trigonal Ba2Zr2Al7As (P-3m1) / DFT (PBEsol) / B0: 36 GPa
hexagonal barium platinate (P6_3/mmc) / HSE06 hybrid DFT / calculated smallest direct gap: 3.77 eV
rhombohedral boron monoselenide (R-3m) / HSE06 hybrid DFT / cell volume per atom: 18.5 Å3/atom
Ti3WC3N (Pm-3m) / r2SCAN meta-GGA / cell volume per atom: 10.0 Å3/atom